formula; symmetry; case; theory; net spin magnetization integrated over the cell [μB]; largest local magnetic moment (spin contribution) [μB]
rhombohedral NbAlMg2O6; R3; neutral V_Al, 40-site supercell; r2SCAN; 3; 0.391
orthorhombic TiGeSi2O8; Immm; P_O (next to 2 Si and 1 Ti), site fraction 1/24; WC; 1.033; 0.633
rhombohedral NiO; R-3m; neutral V_Ni, 28-site supercell; PBE; 0.000; 1.421
tetragonal VGaMg2P4; I-4; neutral Vac_Ga, 32-site supercell; r2SCAN+D3(BJ)-ATM; 3; 1.012